DFT results

HSE06 run on boron nitride (BN) (space group F-43m), Si_B defect, charge 0, spin 1/2, about C3v symmetry, nucleus: B with 4 N at 1.55 to 1.57 Å, 2.58 Å from the atom with the most spin, mean of 3 alike (remark: this charge is never the stable one; the cell is far too small for this state) finished: nuclear quadrupole coupling constant of ¹¹B = 0.51 MHz, ηQ = 0.71, spin-up minus spin-down electron count in the atom's Voronoi cell = 0.015 electrons, PAW-sphere p spin population of the atom = 0.003 electrons